SrCa3Ru4P4 [I4mm, No. 107] was studied in PET-OMat-S (machine-learned potential), where its shear modulus (Hill average) equals 40.51 GPa, its Young's modulus (Hill average) equals 99.80 GPa, its highest zone-centre vibration of the computed cell equals 367.4 cm⁻¹, its Poisson's ratio (Hill average) equals 0.232, its longitudinal speed of sound in a polycrystal equals 5.013 km/s and its transverse speed of sound in a polycrystal equals 2.962 km/s.

CsRbS [P42/mmc] was studied in PET-OMAD-S (machine-learned potential), where its shear modulus (Hill average) equals 3.94 GPa, its Young's modulus (Hill average) equals 10.99 GPa, its elastic constant C11 equals 23.25 GPa, its elastic constant C12 equals 16.60 GPa, its elastic constant C13 equals 12.83 GPa and its elastic constant C33 equals 28.01 GPa.

Er2PdAg [P4/mmm, No. 123] was studied in MACE-MPA-0 (machine-learned potential), where its shear modulus (Hill average) equals 31.09 GPa, its Young's modulus (Hill average) equals 81.74 GPa, its elastic constant C11 equals 108.9 GPa, its elastic constant C12 equals 56.13 GPa, its elastic constant C13 equals 54.35 GPa and its elastic constant C33 equals 113.7 GPa.

Within DFT-PBEsol, In2GaAl2Sb5 [I-4m2, No. 119] is found to have a shear modulus (Hill average) of 25.57 GPa, a Young's modulus (Hill average) of 65.26 GPa, an elastic constant C11 of 87.68 GPa, an elastic constant C12 of 21.35 GPa and an elastic constant C13 of 36.96 GPa.

Within PET-OMAD-S (machine-learned potential), Ca2AgCuS4 [C2/m, No. 12] is found to have a shear modulus (Hill average) of 21.10 GPa, a Young's modulus (Hill average) of 55.88 GPa, a Poisson's ratio (Hill average) of 0.324, a longitudinal speed of sound in a polycrystal of 4.577 km/s, a transverse speed of sound in a polycrystal of 2.334 km/s and an elastic Debye temperature of 285.2 K.

Within DFT-HSE06, CrAl3Ga [R-3m] is found to have a shear modulus (Hill average) of 74.52 GPa, a Young's modulus (Hill average) of 179.1 GPa, a highest zone-centre vibration of the computed cell of 430.0 cm⁻¹, a Poisson's ratio (Hill average) of 0.202, a longitudinal speed of sound in a polycrystal of 7.251 km/s and a transverse speed of sound in a polycrystal of 4.432 km/s.

Cu3InRh2O6 [C2/m, No. 12] was studied in DFT-PBEsol, where its shear modulus (Hill average) equals 40.14 GPa, its Young's modulus (Hill average) equals 111.4 GPa, its highest zone-centre vibration of the computed cell equals 690.5 cm⁻¹, its energy of mixing from CuRhO2 and CuInO2 in the R-3m structure equals 0.070 meV/atom, its Poisson's ratio (Hill average) equals 0.388 and its longitudinal speed of sound in a polycrystal equals 5.639 km/s.

Within PET-MAD-S 1.6 (machine-learned potential), NaAuCdSiS2Se2 [P1, No. 1] is found to have a shear modulus (Hill average) of 13.62 GPa, a Young's modulus (Hill average) of 35.74 GPa, a Poisson's ratio (Hill average) of 0.312, a longitudinal speed of sound in a polycrystal of 3.174 km/s, a transverse speed of sound in a polycrystal of 1.659 km/s and an elastic Debye temperature of 190.4 K.

Fr2MnI4Cl2 [I4/mmm, No. 139] was studied in DFT-PBEsol, where its shear modulus (Hill average) equals 5.77 GPa, its Young's modulus (Hill average) equals 14.85 GPa, its highest zone-centre vibration of the computed cell equals 345.5 cm⁻¹, its largest spin moment on one atom equals 3.084 μB, its Poisson's ratio (Hill average) equals 0.287 and its longitudinal speed of sound in a polycrystal equals 1.907 km/s.

Sc6InAlN8 [R3m, No. 160] was studied in DFT-PBEsol, where its shear modulus (Hill average) equals 143.0 GPa, its Young's modulus (Hill average) equals 350.6 GPa, its elastic constant C11 equals 421.8 GPa, its elastic constant C12 equals 120.0 GPa and its elastic constant C13 equals 100.5 GPa.

Within PET-OMAD-S (machine-learned potential), SrAl2H2 [P-3m1] is found to have a shear modulus (Hill average) of 34.72 GPa, a Young's modulus (Hill average) of 81.73 GPa, an elastic constant C11 of 113.2 GPa, an elastic constant C12 of 34.29 GPa, an elastic constant C13 of 20.12 GPa and an elastic constant C33 of 45.83 GPa.

W4NbC5 [Amm2, No. 38] was studied in PET-OMAD-S (machine-learned potential), where its shear modulus (Hill average) equals 224.8 GPa, its Young's modulus (Hill average) equals 553.2 GPa, its Poisson's ratio (Hill average) equals 0.230, its longitudinal speed of sound in a polycrystal equals 6.756 km/s, its transverse speed of sound in a polycrystal equals 3.998 km/s and its elastic Debye temperature equals 602.3 K.

Within PET-OMAD-S (machine-learned potential), NaMg2InSe3S [Cm, No. 8] is found to have a shear modulus (Hill average) of 11.10 GPa, a Young's modulus (Hill average) of 30.46 GPa, a highest zone-centre vibration of the computed cell of 317.2 cm⁻¹, an energy of mixing from NaMg2InSe4 and NaMg2InS4 in the I-42m structure of 1.447 meV/atom, a Poisson's ratio (Hill average) of 0.373 and a longitudinal speed of sound in a polycrystal of 3.961 km/s.

Ca2MgNAs [P4/mmm, No. 123] was studied in DFT (LDA), where its shear modulus (Hill average) equals 65.51 GPa, its Young's modulus (Hill average) equals 154.0 GPa, its elastic constant C11 equals 177.3 GPa, its elastic constant C12 equals 18.63 GPa, its elastic constant C13 equals 36.59 GPa and its elastic constant C33 equals 174.4 GPa.

Within PET-OMat-S+D3(BJ) (machine-learned potential), Ga4AlPAs4 [R3m, No. 160] is found to have a shear modulus (Hill average) of 40.75 GPa, a Young's modulus (Hill average) of 102.4 GPa, an elastic constant C11 of 131.9 GPa, an elastic constant C12 of 42.54 GPa, an elastic constant C13 of 34.58 GPa and an elastic constant C33 of 141.8 GPa.

Within PET-OMAD-S (machine-learned potential), AlPSSe3 [P1, No. 1] is found to have a shear modulus (Hill average) of 14.29 GPa, a Young's modulus (Hill average) of 35.70 GPa, a Poisson's ratio (Hill average) of 0.249, a longitudinal speed of sound in a polycrystal of 3.403 km/s, a transverse speed of sound in a polycrystal of 1.968 km/s and an elastic Debye temperature of 223.9 K.

Within PET-OMAD-S (machine-learned potential), Sc3Ir2In [P4/mmm] is found to have a shear modulus (Hill average) of 53.01 GPa, a Young's modulus (Hill average) of 136.0 GPa, an elastic constant C11 of 194.2 GPa, an elastic constant C12 of 57.81 GPa, an elastic constant C13 of 82.95 GPa and an elastic constant C33 of 119.4 GPa.

Within Stillinger-Weber (force field), Cd5HgSSe5 [R3] is found to have a shear modulus (Hill average) of 30.36 GPa, a Young's modulus (Hill average) of 76.81 GPa, an elastic constant C11 of 96.74 GPa, an elastic constant C12 of 35.42 GPa, an elastic constant C13 of 31.18 GPa and an elastic constant C33 of 101.1 GPa.

RhPtNiAl3 [P4mm, No. 99] was studied in PET-OMAD-S (machine-learned potential), where its shear modulus (Hill average) equals 56.50 GPa, its Young's modulus (Hill average) equals 153.2 GPa, its elastic constant C11 equals 222.5 GPa, its elastic constant C12 equals 147.0 GPa, its elastic constant C13 equals 165.2 GPa and its elastic constant C33 equals 194.3 GPa.

Ba3P2Se8 [R-3m, No. 166] was studied in DFT-PBEsol, where its shear modulus (Hill average) equals 15.50 GPa, its Young's modulus (Hill average) equals 40.92 GPa, its elastic constant C11 equals 70.82 GPa, its elastic constant C12 equals 36.39 GPa and its elastic constant C13 equals 15.39 GPa.

Within DFT-PBEsol, BaTiP2O8 [P-3m1] is found to have a shear modulus (Hill average) of 41.39 GPa, a Young's modulus (Hill average) of 105.4 GPa, an elastic constant C11 of 182.1 GPa, an elastic constant C12 of 105.0 GPa and an elastic constant C13 of 32.36 GPa.

ordered Ge0.2Si0.8C [I-4m2, No. 119] was studied in PET-OMAD-S (machine-learned potential), where its shear modulus (Hill average) equals 164.7 GPa, its Young's modulus (Hill average) equals 390.0 GPa, its elastic constant C11 equals 457.2 GPa, its elastic constant C12 equals 30.73 GPa, its elastic constant C13 equals 130.6 GPa and its elastic constant C33 equals 354.0 GPa.

Within MACE-MPA-0 (machine-learned potential), CaAuSi [P4/nmm, No. 129] is found to have a shear modulus (Hill average) of 28.69 GPa, a Young's modulus (Hill average) of 75.26 GPa, an elastic constant C11 of 108.2 GPa, an elastic constant C12 of 29.45 GPa, an elastic constant C13 of 55.02 GPa and an elastic constant C33 of 108.0 GPa.

Within MACE-MPA-0 (machine-learned potential), CuHg2AlS4 [I-42m] is found to have a shear modulus (Hill average) of 22.10 GPa, a Young's modulus (Hill average) of 58.91 GPa, an elastic constant C11 of 73.00 GPa, an elastic constant C12 of 48.05 GPa, an elastic constant C13 of 51.47 GPa and an elastic constant C33 of 83.78 GPa.

Pd3RhCo6 [Amm2, No. 38] was studied in PET-OMat-S (machine-learned potential), where its shear modulus (Hill average) equals 82.37 GPa, its Young's modulus (Hill average) equals 213.6 GPa, its highest zone-centre vibration of the computed cell equals 236.4 cm⁻¹, its energy of mixing from Rh2Co3 and Pd2Co3 in the I4/mmm structure equals 15.88 meV/atom, its Poisson's ratio (Hill average) equals 0.296 and its longitudinal speed of sound in a polycrystal equals 5.284 km/s.

niningerite (MgS) was studied in DFT-r2SCAN, where its shear modulus (Hill average) equals 58.08 GPa, its Young's modulus (Hill average) equals 140.5 GPa, its energy relative to the P42/mnm structure equals -49.76 meV/atom, its Poisson's ratio (Hill average) equals 0.210 and its longitudinal speed of sound in a polycrystal equals 7.695 km/s.

Tl2PbICl3 [Cm, No. 8] was studied in SevenNet-0 (machine-learned potential), where its shear modulus (Hill average) equals 2.67 GPa, its Young's modulus (Hill average) equals 7.40 GPa, its highest zone-centre vibration of the computed cell equals 178.9 cm⁻¹, its Poisson's ratio (Hill average) equals 0.386, its longitudinal speed of sound in a polycrystal equals 1.688 km/s and its transverse speed of sound in a polycrystal equals 0.727 km/s.

Within PET-MAD-S 1.6 (machine-learned potential), HfZn3Ga3 [R-3m] is found to have a shear modulus (Hill average) of 46.93 GPa, a Young's modulus (Hill average) of 118.6 GPa, an elastic constant C11 of 167.0 GPa, an elastic constant C12 of 53.21 GPa, an elastic constant C13 of 42.36 GPa and an elastic constant C33 of 145.6 GPa.

Within PET-OMat-S (machine-learned potential), ZnSnBi2 [I-42d] is found to have a shear modulus (Hill average) of 14.48 GPa, a Young's modulus (Hill average) of 38.12 GPa, an elastic constant C11 of 44.87 GPa, an elastic constant C12 of 29.02 GPa, an elastic constant C13 of 29.25 GPa and an elastic constant C33 of 47.35 GPa.

Within MACE-MPA-0 (machine-learned potential), CoPt2Al4 [R-3m] is found to have a shear modulus (Hill average) of 70.19 GPa, a Young's modulus (Hill average) of 183.5 GPa, an elastic constant C11 of 263.5 GPa, an elastic constant C12 of 117.9 GPa, an elastic constant C13 of 101.8 GPa and an elastic constant C33 of 257.5 GPa.

Zn4SnGe3N8 [P1, No. 1] was studied in PET-MAD-S 1.6 (machine-learned potential), where its shear modulus (Hill average) equals 92.60 GPa, its Young's modulus (Hill average) equals 235.0 GPa, its highest zone-centre vibration of the computed cell equals 754.7 cm⁻¹, its energy of mixing from ZnGeN2 and ZnSnN2 in the Pna21 structure equals 11.78 meV/atom, its Poisson's ratio (Hill average) equals 0.269 and its longitudinal speed of sound in a polycrystal equals 6.867 km/s.

Within DFT-HSE06, Ag3PSe4 [P-43m, No. 215] is found to have a shear modulus (Hill average) of 11.24 GPa, a Young's modulus (Hill average) of 31.12 GPa, an elastic constant C11 of 56.28 GPa, an elastic constant C12 of 39.00 GPa, an elastic constant C44 of 13.41 GPa and a Poisson's ratio (Hill average) of 0.384.